Computed values

## amorphous In-Ga-Zn oxide (In:Ga:Zn = 1:3:2), O atom (bonded to 3 Ga; 2.80 Å from the defect) at an O vacancy (charge 0; the missing O was bonded to 1 In and 3 Ga; nearest metals Ga at 1.4 Å, Ga at 1.5 Å, Ga at 2.4 Å, In at 2.4 Å and Ga at 3.2 Å)
r2SCAN results
remark: not checked against measurements; a learned potential made the glass; with the core hole its sign may differ
O 1s binding energy shift in the initial-state approximation, relative to the O mean in the pristine film: 0.64 eV
O 1s BE shift (initial state only, same atom, defective minus pristine): -0.15 eV

## alpha-quartz SiO<sub>2</sub> (P3<sub>2</sub>21, No. 154), defect pair of a substitutional As impurity at the Si site and an O-site vacancy, net spin 1 μB at charge +2 and 0 μB at charge +1, in a metastable form at charge +2
HSE06 results
remark: such values missed their lab check
effective mode energy in charge state +2, one-dimensional +2/+1 configuration coordinate: 27 meV
relaxation energy in charge state +1, from the equilibrium geometry of charge state +2: 1.52 eV
electron–phonon coupling strength (Huang–Rhys factor) in charge state +1, from the geometry of charge state +2: 39
effective mode energy in charge state +1, one-dimensional +2/+1 configuration coordinate: 33 meV
luminescence band width at 0 K for capture of an electron by the defect with charge +2: 0.68 eV

## am-HfO<sub>2</sub> with a surface OH concentration of 6.7 per nm², surface Hf atom (bonded to 6 O, and to O of the adsorbate; 3.3 Å below the adsorbate-free surface's top heavy atom) beside intact adsorbed benzaldehyde, coverage 0.84 per nm²
HSE06 ΔSCF on r²SCAN+rVV10 geometries results
remark: its lab check passed, but had no case like this; one small patch, and a learned potential made the glass; its calibration, in a metal, may not carry over; less sure for a transition metal in a compound
E<sub>B</sub>(Hf 4f7/2) (adsorbate-free surface E<sub>vac</sub> = 0, calibrated to one experimental line): 20.79 eV

## scandium- and fluorine-doped HfO<sub>2</sub> in the nonpolar Pbcn o-phase (6.25% of cation sites and 3.12% of anion sites, respectively), stress-free, one quasi-random Hf30Sc2O62F2 cell
r²SCAN+rVV10 results
cell volume per cation: 36.45 Å3

## zinc blende SiGe, interstitial Ge, an ordered alloy, charge +2, atom: Ge with 4 Si at 2.52 to 2.53 Å and 6 Ge at 2.86 Å, part of the defect
r²SCAN ΔSCF results
remark: such values missed their lab check; one k-point can split like atoms by about 0.3 eV
Ge 2p core-level shift relative to the perfect crystal: 1.50 eV
initial-state term of ΔE<sub>B</sub>(Ge 2p) (defective minus perfect crystal): 1.56 eV
final-state contribution to the Ge 2p core-level shift relative to the perfect crystal: -0.06 eV

## bare rutile SnO2(110), surface Sn atom (bonded to 5 O, and to Cl of the adsorbate; 1.3 Å below the adsorbate-free surface's top heavy atom; one of 2 alike) beside the adsorbed product of the step MoO2Cl2 → MoO2Cl* + Cl*, coverage 0.78 per nm²
PBEsol ΔSCF on r²SCAN+rVV10 geometries results
remark: its lab check passed, but had no case like this; the product may have lower forms
Sn 3d5/2 CLS relative to the substrate component: 0.20 eV

## peroxide-type STH defect (q = +2) in a-InGaZnO<sub>4</sub> (low density, 5.24 g cm⁻³), on atoms within a few Å of an O site at the top of the valence band, originally bonded to Zn at 1.83 Å, Zn at 1.90 Å, In at 2.11 Å
HSE06 (relaxed in HSE06) results
remark: a learned potential made the glass; not checked against measurements, and a related check on crystals missed; one site in one model
correlation energy U: -0.26 eV

## Heusler Au<sub>2</sub>ZrIn (Fm-3m, No. 225), r2SCAN structure
r²SCAN+SOC results
product of bulk resistivity and electron mean free path, ρ₀λ, for constant mean free path: 14.7 ×10⁻¹⁶ Ω m²

## CHCO(ads) on Ir(211)
rev-vdW-DF2 results
q<sub>Bader</sub>(ads): -0.63 e
ΔWF on adsorption, 1.09 nm² per adsorbate: -0.10 eV
top harmonic vibrational frequency of the adsorbed species: 2981 1/cm

## homogeneous gas reaction in which VOCl<sub>3</sub> and AlH<sub>3</sub> swap ligands to yield VH(O)Cl<sub>2</sub> and AlH<sub>2</sub>Cl
transition-state theory with Eckart tunneling on PBE0-D3(BJ)//ωB97X-D3(BJ) results
remark: not checked against measurements; in ωB97M-V at 300 °C it's limited by collisions, so only an upper bound; overstated, as the saddle lies below the reactants; the pair may be trapped as a complex
log10 rate constant (cm3 molecule-1 s-1, 100 °C, high-P limit): -9.4
log10 rate constant (cm3 molecule-1 s-1, 200 °C, high-P limit): -9.3
log10 rate constant (cm3 molecule-1 s-1, 300 °C, high-P limit): -9.4
log10 rate constant (cm3 molecule-1 s-1, 400 °C, high-P limit): -9.6

## Ti-substituted Pca2₁ HfO<sub>2</sub>, 6.25% of cation sites, (111) film at -1% biaxial strain, one quasi-random Hf30Ti2O64 cell, single domain, axis 1 the long one and 3 along the polarization as counted from fluorite
r2SCAN results
remark: not checked against measurements
C11: 392 GPa
C22: 417 GPa
C33: 408 GPa
C23: 133 GPa
C13: 111 GPa
C12: 150 GPa

## rutile-structured TiO<sub>2</sub> with 2 aluminum substituted for titanium and 1 missing oxygen atom per 8 formula units, lowest arrangement found, (101) film strained 50% of the way to the lattice of MoO2, space group P1, the ideal rutile cell's axes, single domain at 0 K and fixed strain
PBEsol results
remark: the same calculation in r2SCAN+rVV10 missed its lab check; the cell is polar, so this may be a frozen ferroelectric's response; r2SCAN+rVV10 missed a lab check of how strain shifts anatase's soft mode; undoped rutile TiO2 comes out much too soft
out-of-plane ΔP at 1 MV/cm (softer polarity): 6.36 μC/cm²
energy density ∫E dP on charging to 1 MV/cm in the softer of the two out-of-plane directions: 3.17 J/cm³

## Pt<sub>2</sub>Al<sub>3</sub> (P-3m1, No. 164), Al-on-Pt antisite defect
PBEsol + dilute-defect thermodynamics with r²SCAN vibrations results
remark: not checked against measurements
log10 of the equilibrium defect site fraction (per lattice site) at 400 °C, on-stoichiometry: -12.1
log10 of the equilibrium defect site fraction (per lattice site) at 400 °C, 0.2 at.% Al excess: -2.7
log10 of the equilibrium defect site fraction (per lattice site) at 400 °C, 0.2 at.% Pt excess: -22.6

## gas-phase ion-pair formation e⁻ + TaCl2(OMe) → TaCl(OMe)⁺ + Cl⁻ + e⁻
PBE0-D3(BJ)//ωB97X-D3(BJ) results
remark: not checked against measurements
minimum energy thermochemically required for the reaction at 0 K: 8.30 eV

## pristine AlN(10-10), O atom (bonded to C, and to Al of the surface) of intact adsorbed acetic acid, coverage 1.08 per nm²
HSE06 ΔSCF on r²SCAN+rVV10 geometries results
remark: not checked against measurements; at best metastable, as a reacted form is lower
ΔBE(O 1s) vs. O bonded to C in AcOH(g): -3.00 eV

## orthorhombic Hf0.5Zr0.5O2 between TiN(111) electrodes, Zr atom (bonded to 4 O at 2.18 to 2.74 Å, 1 N at 2.19 Å and 1 Al at 3.12 Å; bonded to the added Al; 2.5 Å into the orthorhombic Hf0.5Zr0.5O2 from the electrode's outer plane that the polarization points towards) at Al on Ti's site (in the electrode's outer plane that the polarization points towards) in a stack
PBEsol ΔSCF on r²SCAN geometries results
remark: atoms' shifts narrowly missed their lab check; one small model of the interface; includes a wider rearrangement of the stack; atoms move off their sites; the stack's own moments are left out; a final state screened by an electron from the metal, up to 1 eV under the poorly screened one; the oxide's binding energies are probably too high
Zr 3d BE shift vs. ZrF<sub>4</sub>(g) (solid from E<sub>F</sub>, gas from E<sub>vac</sub>): -10.13 eV

## Cu(111) with 1.1 Cl/nm² on the terrace, etch step *Cu + *Cl → CuCl(g) (the Cu is an adatom, and takes Cl from the terrace), 0.88 nm² cell
rev-vdW-DF2//r²SCAN+rVV10 results
remark: not checked against measurements; a higher saddle may lie on the way
activation energy: 0.11 eV
E<sub>a</sub>,rev (from the adsorbed products): 0.19 eV
overall energy barrier, desorption included (largest energy rise from any state to any later state): 2.41 eV

## TiN(111), with a full layer of O in the places of the next N, and H on one O in three, surface Ti atom (bonded to 2 O and 3 N, and to O of the adsorbate; 1.2 Å below the adsorbate-free surface's top heavy atom; one of 2 alike) beside reacted O3 (split into O (on Ti) and O2 (on Ti)), coverage 1.08 per nm²
RPBE ΔSCF on r²SCAN+rVV10 geometries results
remark: its lab check passed, but had no case like this; an idealized termination; other products may be lower
Ti 2p3/2 CLS relative to the substrate component: 0.32 eV

## hydroxylated α-Al<sub>2</sub>O<sub>3</sub>(0001) (15.3 bridging OH/nm²), surface Al atom (bonded to 5 O, and to O of the adsorbate; 0.9 Å below the adsorbate-free surface's top heavy atom) beside the adsorbed product of the step OH* + CF3COOH → O2CCF3* + H2O, coverage 0.73 per nm²
r²SCAN on r²SCAN+rVV10 geometries results
remark: the product may have lower forms
Bader charge on Al in the ground state: 2.51 e
atoms-in-molecules (AIM) charge on Al with the core vacancy present and its charge counted: 3.00 e

## gas-phase reaction BH2(NEt2) → BH2 + NEt2
a collision-limit estimate on PBE0-D3(BJ) results
remark: not checked against measurements
log₁₀ of the upper-bound high-pressure-limit rate coefficient in s⁻¹ at 200 °C: -39.7
log₁₀ of the upper-bound high-pressure-limit rate coefficient in s⁻¹ at 300 °C: -29.4
log₁₀ of the upper-bound high-pressure-limit rate coefficient in s⁻¹ at 400 °C: -22.2

## disordered RuO2 layer on Ru(0001), with 3.8 OH per nm² (a model of ruthenium's native oxide), reaction Hf(NMe2)4 → C8H23HfN4* + H* (by C-H scission; Hf(NMe2)4 = tetrakis(dimethylamido)hafnium) at a full inhibitor layer of (dimethylamino)trimethylsilane (bound by SiMe3(NMe2) + H* → SiC3H9* + C2H7N; 2.5 per nm²), 1.57 nm² cell, gas at 10 Pa
transition-state theory on optB88-vdW//r²SCAN+rVV10 results
remark: not checked against measurements; its electronic state is in doubt; one patch of a glass that a learned potential made; the product can fall back, so it assumes a further step that takes 1 s; with estimated vibrations
log10 of the site-normalised net rate (s⁻¹) at 150 °C, parallel reactions not considered: -18.6
log10 of the site-normalised net rate (s⁻¹) at 250 °C, parallel reactions not considered: -18.6
log10 of the site-normalised net rate (s⁻¹) at 350 °C, parallel reactions not considered: -18.5

## the reaction NiCp2* → Ni(Cp)* + (Cp)* on Ni-terminated δ-Ni2Si(100) (axes b < a < c) precovered with 6.4 CH3 per nm², 1.57 nm² cell
harmonic transition-state theory on r²SCAN+rVV10//rev-vdW-DF2 results
remark: the same calculation in rev-vdW-DF2 missed its lab check on clean surfaces' barriers; a lower path may have been missed; DFT didn't follow the whole path; may be too fast, as any rise to the separated fragments isn't counted
log10 k<sub>fwd</sub> (s⁻¹) at 200 °C: -2.7
log10 k<sub>fwd</sub> (s⁻¹) at 300 °C: 0.1
log10 k<sub>fwd</sub> (s⁻¹) at 400 °C: 2.0
log10 of the reactive sticking probability at 300 °C, assuming no blocking by the layer: -12.5

## second transition state in the aqueous cleavage of the Si-N bond of Si(NH2)F2-N(SiH3)2 (a cluster model of silicon nitride) by water, 3 further explicit waters, in pure water, associative path; at this point: 3 H transfers
ωB97M-V/SMD//B3LYP-D4 results
WBI of the Si–N bond to the leaving group: 0.71
IAO atomic charge at the Si centre: 1.87 e
IAO atomic charge on the departing N atom: -1.32 e

## tetragonal (P42/nmc) phase of Hf<sub>0.5</sub>Zr<sub>0.5</sub>O<sub>2</sub> doped with Fe on 18.8% of cation sites, with 4.69% of the O sites vacant for charge compensation, stress-free, one quasi-random Hf13Zr13Fe6O61 cell
PBEsol results
remark: not checked against measurements; the tetragonal cell is distorted, and is tetragonal only on average
theoretical energy band gap (counting any defect levels): 0.50 eV

## the gas-phase ion-pair formation e⁻ + PH(CF3) → PH⁻ + CF3⁺ + e⁻
CCSD(T)//ωB97X-D3(BJ) results
remark: not checked against measurements
minimum energy thermochemically required for the reaction at 0 K: 10.88 eV

## Mo(110) surface reaction step Zn(C<sub>2</sub>H<sub>5</sub>)<sub>2</sub>(s) + MoF<sub>5</sub>(s) → Zn(C<sub>2</sub>H<sub>5</sub>)<sub>2</sub>F(s) + MoF<sub>4</sub>(s), with (s) denoting an adsorbed surface species
RPBE//rev-vdW-DF2 results
remark: no saddle, as the path falls straight to the products
peak energy of the proposed reaction pathway with respect to the separately adsorbed reactants: 0.35 eV

## P21/c monoclinic phase of ZrO<sub>2</sub> with Mg dopants at 3.12% of cation sites and charge-neutralizing O vacancies at 1.56% of sites, clamped to the polar phase's (001) plane at +1% biaxial strain, in its own lowest orientation, one quasi-random Zr31MgO63 cell
r²SCAN+rVV10 results
remark: not checked against measurements
total energy relative to the ferroelectric orthorhombic (Pca2_1) film: -31.9 meV per formula unit

## a-Ga-Zn-O (cation ratio Ga:Zn = 5:1), Ga atom (bonded to 4 O; 3.22 Å from the defect) at interstitial H (charge -1; as H on metal; nearest metals Ga at 1.6 Å, Ga at 2.4 Å, Ga at 2.9 Å, Ga at 3.0 Å and Zn at 3.1 Å)
LAK on r²SCAN geometries results
remark: such values missed their lab check; a learned potential made the glass; usually not the lowest form at this charge; the sign means little, as η is near 1
⁷¹Ga quadrupolar coupling constant C_Q: 15.6 MHz

## isolated V⁰–Xe⁰ atom pair, lowest electronic state found, spin-unrestricted
scalar-relativistic ωB97M-V results
remark: unlike r2SCAN's
N↑ − N↓ at 3 Å separation: 3

## an adlayer of BH on Rh(211), 1.07 nm² cell
rev-vdW-DF2 results
remark: the surface itself rearranges
work function at an adsorbate density of 23.4 nm⁻²: 4.66 eV
Bader net charge per adsorbed species (mean) at 23.4/nm²: 0.11 e

## Zr<sub>3</sub>Al (Pm-3m, No. 221)
RPBE//rev-vdW-DF2 results
ΔH<sub>f</sub>(298 K), harmonic approximation: -0.292 eV atom⁻¹

## fluorinated β-Ga2O3(010), with 2.9 terminal F and 8.7 bridging F per nm², etch step HCl(g) → Cl (on 1 Ga) + H (on 1 F) (HCl splitting its H-Cl bond, starting over Ga and O), 1.37 nm² cell
r²SCAN+rVV10 results
remark: the path only exchanges a proton, and ends with the molecule whole; the surface is metastable, as it has a lower form; charges from the smooth valence density
net charge of the gas-derived atoms at the transition state from Bader analysis: 0.05 e
combined Bader charge of the atoms originally in the gas phase, with the products still adsorbed: 0.19 e